- the reaction CH2CO* → CHCO* + H* on Ru(10-15): r2SCAN+rVV10//rev-vdW-DF2 (remark: the same calculation in rev-vdW-DF2 missed its lab check) activation energy from the adsorbed reactant 0.42 eV, transition-state level on the energy profile, with the gas-phase reactant as zero -2.28 eV
- the reaction MoH(Cp)* → MoH* + (Cp)* on Mo(110): r2SCAN+rVV10//rev-vdW-DF2 (remark: the same calculation in rev-vdW-DF2 missed its lab check) activation energy from the adsorbed reactant 0.46 eV
- Si3H8(ads) → SiH3SiH2SiH2(ads) + H(ads) on NiSi(010) (Ni/Si termination, b < a < c): RPBE//rev-vdW-DF2 (remark: an adsorbate has partly split; the barrier may be too low, as DFT didn't follow the whole path) activation energy from the adsorbed reactant 0.28 eV
- H transfer to the surface, AlH2(N(CH3)3)* → AlH(N(CH3)3)* + H*, on Al/Co-terminated CoAl(110): optB88-vdW//rev-vdW-DF2 (remark: the same calculation in rev-vdW-DF2 missed its lab check) activation energy from the adsorbed reactant 0.01 eV
- dissociation of SiClN(CH3)2* into SiN(CH3)2* and Cl* on the Si-terminated TiSi(210) surface (lattice parameters b < c < a): optB88-vdW//rev-vdW-DF2 (remark: the same calculation in rev-vdW-DF2 missed its lab check) activation energy from the adsorbed reactant 0.08 eV
- CH3O* decomposition to CH3* + O* on the Si termination of C49-TiSi2(021) in the a < c < b cell setting: optB88-vdW//rev-vdW-DF2 (remark: the same calculation in rev-vdW-DF2 missed its lab check) activation energy from the adsorbed reactant 1.45 eV
- the reaction TiHI3* → TiI3* + H* on Al-terminated γ-TiAl(110): rev-vdW-DF2 (remark: this method missed its lab check) activation energy from the adsorbed reactant 0.30 eV
- SiH3OC(CH3)(CHC(CH3)(O))* → acac* + SiH3* on Co/Si-terminated CoSi(100), acac: acetylacetonate: r2SCAN+rVV10//rev-vdW-DF2 (remark: the same calculation in rev-vdW-DF2 missed its lab check; a lower, chelated state may have been missed; it probably has a faster way to split; the slab's lower magnetic state isn't used) activation energy from the adsorbed reactant 1.17 eV